Computed values

DFT-r2SCAN run on Ni3Bi2Se2 (I2_13, no. 199), neutral point defect V_Se, 28-atom cell, from the pure elements finished: formation energy E_f = 2.11 eV
WC run on LaYBiSc3O9 (Cm) (remark: doubtful: it includes the strain energy of another functional's geometry) finished: ΔHf = -3.10 eV/atom